Crystal	Space group	Theory	Remark	Result
monoclinic Br4CuIn	C2/m, No. 12	rev-vdW-DF2	doubtful: the gap is so narrow that the bands may be inverted	reciprocal of the direction-averaged inverse hole effective mass 1.932 m_0
C6H18Si2S	C2/c	SG4	doubtful	reciprocal of the direction-averaged inverse hole effective mass 7.321 m_0
orthorhombic HfPd	Pmma, No. 51	LDA	doubtful: it relaxed to a cell whose proportions differ from the given one's by over 8%	density of states within about 0.4 eV of the Fermi energy 0.831 states/eV per atom
tetragonal Co2NiSn	P4/mmm, No. 123	HSE06	doubtful: it relaxed to a cell whose proportions differ from the given one's by over 8%	theoretical E_gap 0.00 eV